First-principles data

We ran LAK on r2SCAN geometries on an O atom (bonded to 1 In, 1 Ga and 2 Zn; 2.69 Å from the defect) at an O vacancy holding one H (charge +1; as H on metal; the missing O was bonded to 2 In, 1 Ga and 1 Zn; nearest metals Ga at 1.9 Å, In at 2.3 Å, Zn at 2.5 Å, In at 2.7 Å and In at 3.9 Å) in amorphous In-Ga-Zn oxide (In:Ga:Zn = 4:1:1) (remark: such values missed their lab check; a learned potential made the glass) and found that its ¹⁷O quadrupolar coupling constant C_Q is -3.42 MHz. When the gas-phase oxidative-addition TS for Pt(CH2CHCH2)2 + H2O → PtH(CH2CHCH2)2(OH) (reaction path with spin multiplicity 1) is calculated with ωB97X-D3(BJ), the breaking O–H bond length is 1.57 Å, the Mayer bond index of the breaking O···H bond is 0.24, the Pt···O separation in the nascent bond is 2.07 Å, the BO_Mayer(Pt–O) of the forming bond is 0.64, the Pt···H separation in the nascent bond is 1.56 Å and the BO_Mayer(Pt–H) of the forming bond is 0.74. When the nearest metal to an H on metal at interstitial H (charge -1) in amorphous In-Ga-Zn oxide (In:Ga:Zn = 1:2:1) is calculated with r2SCAN meta-GGA (remark: such values missed their lab check; a learned potential made the glass; most sites include a lasting rearrangement of the glass; most sites probably have a lower form), the gallium-71 quadrupolar coupling magnitude C_Q averaged across 15 sites where the atom is gallium is 21.9 MHz, the lower end of the range of unsigned ⁷¹Ga quadrupole couplings C_Q at 15 such gallium sites is 3.7 MHz, the ⁷¹Ga nuclear quadrupole coupling constant C_Q (largest absolute value, 15 sites with Ga in that position) is 34.2 MHz, the 1σ spread in the absolute ⁷¹Ga quadrupole coupling constant C_Q across 15 sites where the atom is Ga is 8.8 MHz, the average absolute C_Q of ⁷¹Ga, 7 sites with 3 O and 1 H neighbours is 21.2 MHz and the average absolute C_Q of ⁷¹Ga, 8 sites with 4 O and 1 H neighbours is 22.4 MHz. When the etch step CHF3(g) → CHF2 (on 1 P) + F (on 1 In) (CHF3 breaking its C-F bond) on adsorbate-free InP(110) (in-plane supercell area: 1.47 nm2) is calculated with RPBE//r2SCAN+rVV10 (remark: not checked against measurements), the activation barrier relative to the adsorbed state is 1.50 eV, the E_TS − E_separated reactants is 1.57 eV, the reverse reaction barrier is 1.83 eV and the overall barrier (largest rise from any state to a later one) is 1.57 eV. We ran RPBE on rescaled r2SCAN geometries on a free-standing 0.42 nm thick (111) film of OsSi in Pm-3m (5 atomic layers, both faces Si-terminated, 300 K, current along [10-1]) (remark: not checked against measurements) and found that its ballistic conductance per unit width at E − E_F = -0.2 eV is 3.09 G₀/nm, its ballistic conductance per unit width at E − E_F = -0.1 eV is 3.58 G₀/nm, its ballistic conductance per unit width at E − E_F = +0.1 eV is 3.90 G₀/nm and its ballistic conductance per unit width at E − E_F = +0.2 eV is 3.35 G₀/nm. When the breaking of the Sn-O bond in a cluster model of SnO2, Sn(OH)3-OSn(OH)3, on reaction with F⁻ in the aqueous phase (explicit solvation by 4 further H2O, 1 mol dm⁻³ etchant, mechanism in which the metal first coordinates the new ligand) is calculated with PBE0-D3(BJ)/SMD//B3LYP-D4 (remark: this method missed its lab check; includes the metal's uptake of water; the metal may hold too few waters; forms with a further bridge, which can be much lower, were left out), the G(TS1) − G(separated reactants) for Sn–F formation at 25 °C is -52.8 kJ mol⁻¹, the ΔG of the intermediate vs. separated reactants (bond intact, new ligand other than H2O on the metal, 25 °C) is -114.1 kJ mol⁻¹, the Gibbs energy of the Sn–O cleavage transition state (TS2) at 25 °C measured from the reactants at infinite separation is -64.2 kJ mol⁻¹ and the Gibbs energy ΔG of the post-reactive complex relative to the reactants at infinite separation (25 °C) is -90.7 kJ mol⁻¹. We ran PBEsol + Landauer transport on the fcc Cu Σ11 (332)[1-10] symmetric tilt GB with Zn at the boundary (Cu-site substitution, solute areal density 0.83 nm⁻²) (remark: the same calculation in r2SCAN missed its lab check on pure metals' clean boundaries; may not be converged) and found that its segregation-induced change in GB specific resistance is -0.005 fΩ m², its area-specific resistance is 0.177 fΩ m², its average electron reflection coefficient is 16.5 % and its Landauer conductance divided by cross-sectional area is 0.9362 ×10¹⁵ S/m². When Be-substituted rocksalt CaO (1 Be_Ca per 16-f.u. cell) (fully optimized at 0 GPa, space group R3m, pseudocubic axes chosen so that a ≤ b ≤ c) is calculated with DFT-LDA (remark: not checked against measurements), the unit-cell dimension a is 4.690 Å, the lattice parameter b is 4.690 Å, the c-axis lattice constant is 4.690 Å, the volume per f.u. is 25.78 Å3 and the maximum deviation of the cell angles from 90° is 0.6 deg. We ran r2SCAN+rVV10 on the etch step (*Ge)2Ge(OH)2 + H2O(g) + NH3(g) → (*Ge)Ge(OH)3 + *GeH + NH3(g) (H2O breaking the Ge-Ge back bond, with NH3 as the proton's relay; once the site has reacted with 1 H2O) on H-terminated Ge(100)-(2×1) (one H per dimer atom) (lateral cell size: 1.28 nm²) (remark: this method missed its lab check on barriers; a barrierless path may exist; a higher saddle may lie on the way; the saddle covers only a later part of the step) and found that its activation barrier relative to the adsorbed reactants is 1.59 eV and its energy of the transition state with respect to the infinitely separated reactants is 0.55 eV. We ran DD-r2SCAN on a pair made of a substitutional Mg impurity at the Zn site and a vacancy on the Zn sublattice in monoclinic IGZO (InGaZnO4) in P2/m, No. 10 (ordered cations, spin moment of 1 μB in the -1 charge state and 0 μB in the -2 charge state) (remark: one charge is never the lowest (negative U)) and found that its (-2/-1) charge transition level above the VBM is 1.81 eV and its (-2/-1) charge transition level below the CBM is 2.28 eV. We ran LAK on r2SCAN geometries on Be-doped 3C-SiC (F-43m, 7.6×10²⁰ cm⁻³, 1.56% of Si sites substituted) (periodic dopant array, charge state q = 0, cell fixed to the undoped r2SCAN lattice, local symmetry 3m, no SOC) (remark: not checked against measurements; another form is close in energy, and other methods may prefer it) and found that its theoretical minority-spin in-gap impurity band centroid above the valence band edge is 0.85 eV, its theoretical lowest energy of the in-gap impurity band in the minority-spin channel with respect to the valence band edge is 0.70 eV, its theoretical in-gap impurity band (IB) upper edge for minority spin (VBM = 0) is 1.01 eV, its in-gap impurity band (IB) occupancy for minority spin is 0.0 %, its percentage beryllium character of the dopant-induced in-gap band in the minority spin channel is 7 % and its weight of the minority-spin in-gap impurity band on the neighbors of Be is 50 %. When a pair made of a substitutional Al impurity at the Ga site and a vacancy on the O sublattice in monoclinic gallium oxide (CN(O site) = 3 Ga at 1.91 Å on average, CN(Ga site) = 6 O at 2.00 Å on average, total moment 1 μ_B in the +1 charge state and 0 μ_B in the 0 charge state, using the metastable structure of the 0 charge state) is calculated with HISS (remark: one charge is never the lowest (negative U); the pair isn't bound at some charges), the mass-weighted displacement ΔQ between charge states +1 and 0 is 6.57 amu^½ Å and the largest atomic displacement between the +1 and 0 charge states is 0.70 Å. We ran optB88-vdW//rev-vdW-DF2 on Ti(C6H6)2 on Si-terminated C54 TiSi2(111) with 8.8 preadsorbed Cl atoms per nm² (periodic surface cell of 1.82 square nanometres) (remark: the same calculation in rev-vdW-DF2 missed its lab check on clean surfaces; the surface itself rearranges; an adsorbed state may be short-lived; the layer has a lower arrangement that the search missed; may include a further rebuilding of the surface) and found that its adsorption energy (negative values indicate binding) is -1.69 eV. We ran r2SCAN on r2SCAN+rVV10 geometries on a surface In atom (bonded to 5 O; 1.5 Å below the adsorbate-free surface's top heavy atom) beside the adsorbed product of the step O-GaMe2* + H2O → O-GaMe(OH)* + CH4 (earlier: GaMe3 binds at O-H and loses Me as CH4) on bixbyite-phase In2O3(111) after hydroxylation, with 3.4 OH/nm² in bridging positions (coverage 0.56 × 10¹⁴ cm⁻²) (remark: the product may have lower forms) and found that its ground-state q_Bader(In) is 1.88 e and its atoms-in-molecules (AIM) charge on In with the core vacancy present and its charge counted is 2.28 e. We ran ωB97M-V//ωB97X-D3(BJ) on the pre-reactive complex for gas-phase ligand exchange between ReCl5 and AlI3 to form ReCl4I and AlClI2 (triplet spin state) (remark: not checked against measurements; strong spin-orbit coupling is left out) and found that its H(298 K) − ΣH(free reactants, 298 K) is -59.1 kJ mol⁻¹. We ran a collision-limit estimate on CCSD(T)//PBE0-D3(BJ) on the gas-phase reaction [AlMe2Et]2 → 2 AlMe2Et (remark: not checked against measurements) and found that its upper-bound log10 k(p→∞) at 200 °C, with k in s⁻¹ is 12.1. When H2PO4⁻-mediated Si–N bond breaking in the Si(NHSiH3)F2-NHSiH3 cluster model of silicon nitride in water (3 additional explicit H₂O, etchant at 1 mol L⁻¹, associative reaction path) is calculated with r2SCAN-D4/SMD//B3LYP-D4 (remark: this method missed its lab check), the Gibbs energy ΔG of the post-reactive complex relative to the reactants at infinite separation (25 °C) is -42.8 kJ mol⁻¹. We ran ωB97M-V/SMD//B3LYP-D4 on Zr(OH)3–NHZr(OH)3 in aqueous solution (before the bond indicated by the dash is attacked) and found that its Wiberg bond index of the Zr–N bond to the leaving group is 0.47, its IAO atomic charge at the Zr centre is 1.72 e, its charge of the departing N atom in the intrinsic atomic orbital basis is -0.98 e, its HOMO energy level (E_HOMO) is -10.320 eV and its orbital energy of the possibly diffuse LUMO is 0.493 eV. When F on O's site in amorphous In-Zn oxide (In:Zn = 2:1) (mean over sites) is calculated with r2SCAN meta-GGA (remark: a learned potential made the glass; not checked against measurements; the sites that gave a value needn't be typical; some of the neutral vacancies are shallow in r2SCAN, and may ionise in a larger cell), the Fermi level, counted upwards from the conduction band minimum, at which the ion takes two electrons and parts into a neutral O vacancy and a distant ion (charge +1) is 1.04 eV. We ran TASK on r2SCAN geometries on 4H-SiC (P63mc) doped with vanadium to 1.3×10²¹ cm⁻³ (2.78% of the silicon sites) (periodic neutral impurity centers of C_1h symmetry, pseudo-cubic site with a first shell of 4 C, pristine r2SCAN lattice vectors, non-SOC calculation) (remark: not checked against measurements; another form is close in energy, and other methods may prefer it) and found that its theoretical Ē_IB,maj − E_VBM of the lowest in-gap impurity band is 1.30 eV, its theoretical bottom of the lowest in-gap impurity band (majority spin) above the VBM is 1.22 eV, its theoretical lowest spin-majority gap impurity band, upper edge above the VBM is 1.42 eV, its occupation of the lowest in-gap majority-spin impurity band is 100 %, its V character of the lowest majority spin in-gap impurity band is 82 % and its weight on atoms neighboring V of the lowest majority-spin impurity band in the band gap is 5 %. When the nearest metal to an H on metal at an O vacancy holding one H (charge -1; with two electrons trapped on metals) in amorphous multicomponent oxide with In, Ga and Zn cations in a mole ratio of 3:1:2 is calculated with r2SCAN ΔSCF (remark: not checked against measurements; a learned potential made the glass; most sites may ionize in a larger cell; some sites aren't minima in HSE06; some sites include a lasting rearrangement of the glass; most sites are probably less stable than at charge +1), the 1σ spread of the In 3d core-level binding-energy shift over 7 sites where that atom is In is 0.14 eV. When an O atom (bonded to 4 In; 2.80 Å from the defect) at an O vacancy (charge +2; the missing O was bonded to 3 In and 1 Ga; nearest metals In at 2.0 Å, In at 2.0 Å, Ga at 2.2 Å, In at 2.6 Å and Ga at 3.7 Å) in amorphous In-Ga mixed oxide with a molar In-to-Ga ratio of 3:1 is calculated with r2SCAN meta-GGA (remark: not checked against measurements; a learned potential made the glass; without the cell's charged background, about 0.2 eV higher per unit of positive charge; with the core hole its sign may differ), the initial-state O 1s core-level shift (CLS) from the mean O binding energy in the defect-free film is -0.07 eV and the initial-state contribution to the O 1s binding energy shift, referenced to the same atom with no defect present is 0.32 eV. We ran optB88-vdW//rev-vdW-DF2 on CH3NC(CH3)NCH2/CoSi2(110) with mixed Co/Si termination (remark: the same calculation in rev-vdW-DF2 missed its lab check on binding energies) and found that its harmonic Gibbs free energy of adsorption at 10 Pa and 200 °C is -1.85 eV, its harmonic Gibbs free energy of adsorption at 10 Pa and 300 °C is -1.54 eV and its harmonic Gibbs free energy of adsorption at 10 Pa and 400 °C is -1.23 eV. When a pair made of a substitutional F impurity at the O site and a substitutional La impurity at the Zr site in tetragonal zirconium silicate (ZrSiO4) in I41/amd, No. 141 (charge +1, spin 1/2, about C1 symmetry, nucleus: O with 1 Si at 1.60 Å, 1 Zr at 2.14 Å and 1 La at 2.45 Å, 2.43 Å from the atom with the most spin) is calculated with r2SCAN on HSE06 geometries (remark: the defect's images may have set the spin's place), the ¹⁷O NQCC is 3.35 MHz and the integrated spin magnetization in the atom's Voronoi volume is 0.096 electrons. We ran r2SCAN meta-GGA on an In atom (bonded to 6 O; 3.64 Å from the defect) at an O vacancy (charge +2; the missing O was bonded to 2 In and 2 Zn; nearest metals Zn at 1.9 Å, In at 1.9 Å, Zn at 2.0 Å, In at 2.5 Å and Zn at 3.0 Å) in amorphous In-Zn mixed oxide with a molar In-to-Zn ratio of 1:2 (remark: not checked against measurements; a learned potential made the glass; without the cell's charged background, about 0.2 eV higher per unit of positive charge; with the core hole its sign may differ) and found that its initial-state In 1s core-level shift (CLS) from the mean In binding energy in the defect-free film is 0.48 eV and its initial-state contribution to the In 1s binding energy shift, referenced to the same atom with no defect present is 0.58 eV. We ran ωB97M-V/SMD//B3LYP-D4 on the aqueous cleavage of the Si-N bond of Si(NHSiH3)2(NH2)-NHSiH3 (a cluster model of silicon nitride) by HF2⁻ (3 further explicit waters, etchant at 1 mol/L, associative path) (remark: this method missed its lab check; the change with temperature is unreliable; probably overstates the barrier, as another protonated group would leave first; ωB97M-V's Si-N barriers are far below those from measured etch rates) and found that its log10(k_Eyring/s⁻¹) per bond at 80 °C with 1 mol/L etchant is 0.9. When an O atom (bonded to 1 Ga and 2 Zn; 2.67 Å from the defect) at an O vacancy holding one H (charge -1; as H on metal; the missing O was bonded to 1 Ga and 2 Zn; nearest metals Zn at 1.5 Å, Zn at 2.1 Å, Ga at 2.7 Å, Ga at 2.9 Å and Ga at 3.4 Å) in amorphous Ga-Zn mixed oxide with a molar Ga-to-Zn ratio of 1:1 is calculated with LAK on r2SCAN geometries (remark: such values missed their lab check; a learned potential made the glass; metals trap two of the electrons), the ¹⁷O quadrupolar coupling constant C_Q is 4.66 MHz. When Ar at the Σ13 (510)[001] symmetric tilt grain boundary in bcc Mo (solute coverage of one atom per 0.76 nm²) is calculated with r2SCAN meta-GGA (remark: not checked against measurements), the solute segregation energy at the fracture surface, lowest-energy site of both surfaces, relative to a substitutional site in bulk Mo (negative means attraction to the surface) is -8.60 eV. When the gas-phase dissociative ionization e⁻ + Pt(CO)2(NMe3) → Pt(CO)2 + NMe3⁺ + 2 e⁻ is calculated with PBE0-D3(BJ)//ωB97X-D3(BJ) (remark: not checked against measurements), the thermodynamic threshold energy at 0 K is 8.21 eV. We ran r2SCAN meta-GGA on an O vacancy with added H near the interface of HfO2 on Ge(001) (0.4 Å into the amorphous HfO2 from interface 1, the upper (001) face of Ge against HfO2) (remark: one site in one model; a metastable level in HSE06; includes a wider rearrangement of the stack; the same calculation in HSE06 missed its lab check) and found that its +3/+2 CTL with respect to the VBM of Ge is 0.14 eV. When the aqueous cleavage of the Si-N bond of Si(NH2)3-NH2 (a cluster model of silicon nitride) by HF with H3PO4 (3 further explicit waters, etchant at 1 mol/L, its parts already together, a second alternative to the lowest path found, associative path) is calculated with LC-ωPBE-D3(BJ)/SMD//B3LYP-D4 (remark: this method missed its lab check; rough, as a constrained structure stands in for a saddle; ωB97M-V's Si-N barriers are far below those from measured etch rates), the ΔG‡(25 °C, largest rise from reactants or any earlier minimum) is 56.1 kJ mol⁻¹. We ran ωB97X-D3(BJ) on gaseous Y(OH)(OiPr)2⁺ (doublet, cation of: hydroxodiisopropoxoyttrium) and found that its minimum center–ligand bond length r(Y–O) is 1.964 Å, its longest center-to-ligand Y–O distance is 2.320 Å, its smallest O–Y–O bond angle is 103 deg and its ∠(O–Y–O)_max is 119 deg.